Q: What does DFT-LDA give for orthorhombic lead(II) chloride(110) (3.6 Å slab)?
A: The electron affinity is 3.66 eV.

Task: estimate the HISS result for NSc2Zn(001) [Cmcm, no. 63] (6.6 Å slab).
Answer: work function 3.40 eV